{"formula": "Sr3In2Sn9", "sg": "Immm", "case": "recoil-free γ-ray resonance absorption by tin-119", "xc": "r2SCAN", "average isomer shift relative to CaSnO3 or SnO2 [mm/s]": 2.58}
{"formula": "PrGa6", "sg": "P4/nbm", "xc": "r2SCAN", "unscreened Drude plasma energy [eV]": 4.10, "smallest principal Drude plasma energy ħω_p [eV]": 2.49, "ħω of the lowest plasmon [eV]": 13.92, "solar absorptivity of the opaque material [%]": 37, "visible light transmittance of a 10 nm film [%]": 12, "energy width ΔE of the hyperbolic window [eV]": 0.00}